DFT results

Within PET-OMAD-S+D3(BJ) (machine-learned potential), Be2CdSe3 [Fdd2] is found to have a shear modulus (Hill average) of 33.29 GPa, a Young's modulus (Hill average) of 86.15 GPa, a Poisson's ratio (Hill average) of 0.294, a longitudinal speed of sound in a polycrystal of 4.662 km/s, a transverse speed of sound in a polycrystal of 2.519 km/s and an elastic Debye temperature of 311.6 K.
Within r²SCAN, the (11-20) surface of Ba2RhNi [R3m] (4.2 Å film) is found to have a density of states within about 0.2 eV of the Fermi level of 0.683 states/eV per atom, a spin polarisation near the Fermi level of -16.94 % and a largest spin moment on one atom of 0.674 μB.
Within PBEsol+SOC, P on the Ti site in ilmenite-type nickel titanium oxide (1 in every 8 substituted) (remark: not the ground state) is found to have a net spin moment of the cell of 14.97 μB, a largest spin moment on one atom of 1.477 μB and a largest orbital moment on one atom, in size of 0.148 μB.
Pb on the Ti site in TeTi2 [I4/mmm] (1 in every 18 substituted) was studied in PBEsol, where its density of states within about 0.4 eV of the Fermi level equals 0.939 states/eV per atom.
ScSH [P-6m2] was studied in WC, where its volume equals 12.1 Å³/atom.
A neutral Si-on-Co antisite in CoSiY [P4/nmm] (24 atoms/cell) was studied in HSE06, where its density of states within about 0.4 eV of the Fermi level equals 0.374 states/eV per atom, its spin polarisation near the Fermi level equals 8.43 %, its net spin moment of the cell equals 12.74 μB and its largest spin moment on one atom equals 1.608 μB.
The (10-10) surface of BaRhPt2Ga4 [R-3m] (3.7 Å film) was studied in r2SCAN+SOC (remark: doubtful), where its density of states within about 0.2 eV of the Fermi level equals 0.595 states/eV per atom.
Cu on the Ir site in AlCoIrTi [P4mm] (1 in every 8 substituted) was studied in rVV10 (remark: doubtful: it includes the strain energy of another functional's geometry), where its substitution energy equals 1.22 eV.